DFT results

At the DD-PBE0 level, amorphous indium gallium tin oxide (In:Ga:Sn = 1:1:1 in atomic ratio) with interstitial hydrogen (remark: a learned potential made the glass; not checked against measurements; some of its traps are shallow in r2SCAN, and may ionise in a larger cell) shows a std. dev. of the charge-state transition level ε(+1/-1) over sites of 0.24 eV and a spread (1σ) of the +1/-1 defect transition level over sites, once any downhill hop has occurred in each charge state of 0.25 eV.
According to HISS, V_O in amorphous In-Si-O (In:Si = 5:1 at. ratio) (remark: a learned potential made the glass; not checked against measurements; leaves out sites that trap nothing; some of its traps are shallow in r2SCAN, and may ionise in a larger cell) has a std. dev. of the charge-state transition level ε(+2/0) over sites of 0.55 eV, a spread (1σ) of the +2/0 defect transition level over sites, once any downhill hop has occurred in each charge state of 0.49 eV and a site-to-site standard deviation of the ε(+2/0) charge-transition level, both charge states at the same site of 0.55 eV.
According to HSE06, one Cl atom replacing one O atom in a-InGaZnO₄ (remark: a learned potential made the glass; not checked against measurements; some of its traps are shallow in r2SCAN, and may ionise in a larger cell) has a std. dev. of the charge-state transition level ε(+1/-1) over sites of 0.47 eV.
According to HSE06, H_i defect in amorphous In-Ta oxide, cation ratio In:Ta = 5:1 (remark: a learned potential made the glass; not checked against measurements; the RPA puts such levels lower in energy; single trapped electrons weren't searched, and may be lower in hybrids; some of its traps are shallow in r2SCAN, and may ionise in a larger cell) has a std. dev. of the charge-state transition level ε(+1/-1) over sites of 0.25 eV and a spread (1σ) of the +1/-1 defect transition level over sites, once any downhill hop has occurred in each charge state of 0.24 eV.